HfNbCN (#156) by hybrid DFT (HSE06) -> density of states within about 0.4 eV of the Fermi level 0.241 states/eV per atom